DFT results

ordered Hf0.5Zr0.25Ti0.25O2 in C222, #21 was studied in HSE03, where its theoretical minimum direct band gap equals 4.286 eV.
ordered MgSe0.25Te0.75 in P3m1, #156 (-0.5% biaxial strain in the (0001) plane) was studied in HSE06@PBE, where its theoretical minimum direct band gap equals 2.871 eV.